DFT results

Within transition-state theory on optB88-vdW//r2SCAN+rVV10, the reaction O-H* + Ru(acac)3 → O-Ru(acac)2* + Hacac (Ru(acac)3 = tris(acetylacetonato)ruthenium) on amorphous HfO2 with 6.7 OH per nm² (2.39 nm² cell, gas at 10 Pa) (remark: r2SCAN+rVV10 missed its lab check on sticking probabilities; one patch of a glass that a learned potential made) is found to have an Arrhenius activation energy of the surface reaction starting from the adsorbed state at 250 °C of 1.31 eV, a log10 of the surface reaction rate constant relative to the adsorbed state, k in s⁻¹, T = 250 °C of 0.1, a log10 k_r (reverse reaction, k_r in s⁻¹) at 250 °C of 7.1 and a log10 of the fraction of impinging molecules that react at 250 °C of -5.5. The reaction Ru(tmm)(CO)3 → Ru(tmm)(CO)2* + CO* (Ru(tmm)(CO)3 = tricarbonyl(trimethylenemethane)ruthenium) at a full inhibitor layer of 1,3-diisopropylimidazol-2-ylidene (bound by IiPr → C9H15N2* + ½ H2; 1.7 per nm²) on pristine TiN(100) (cell footprint 1.78 nm²) was studied in optB88-vdW//r2SCAN+rVV10 (remark: not checked against measurements; from a constrained structure, not a true saddle; its electronic state is in doubt), where its barrier height measured from the adsorbed state equals 1.04 eV.